According to r2SCAN+rVV10, the reaction HfCl4 → HfCl3* + Cl* at a full inhibitor layer of C6H6 (bound by C6H6 → C6H6*; 2.5 per nm²) on bare ruthenium(0001) (surface cell area 1.57 nm²) (remark: the inhibitors move aside, over an unknown barrier) has a Bader charge of the reacting Ru atom at the transition state of 0.09 e, a Bader charge of the reacting Hf atom at the transition state of 2.32 e and a Bader charge of the reacting Cl atom at the transition state of -0.59 e.